DFT results

formula  space group  theory  remark  enthalpy of formation [eV/atom]
Cs₂SnCl₃Br  I4mm  PBEsol+D3  doubtful: it includes the strain energy of another functional's geometry  -1.91